Task: estimate the ωB97M-V//PBE0-D3(BJ) result for the gas-phase reaction MoF5(NEt2) → MoF5 + NEt2 (remark: not checked against measurements; unsure, as CCSD(T) disagrees).
Answer: BDE_298 181.5 kJ mol⁻¹, Gibbs free energy change of the reaction at 298 K and 1 bar 120 kJ mol⁻¹, Gibbs free energy change of the reaction at 500 K and 1 bar 78 kJ mol⁻¹ and Gibbs free energy change of the reaction at 700 K and 1 bar 37 kJ mol⁻¹

Task: estimate the ωB97M-V//PBE0-D3(BJ) result for the gas-phase reaction TiF4(SMe2) → TiF4 + Me2S (remark: not checked against measurements).
Answer: BDE_298 49.5 kJ mol⁻¹, Gibbs free energy change of the reaction at 298 K and 1 bar 7 kJ mol⁻¹, Gibbs free energy change of the reaction at 500 K and 1 bar -24 kJ mol⁻¹ and Gibbs free energy change of the reaction at 700 K and 1 bar -54 kJ mol⁻¹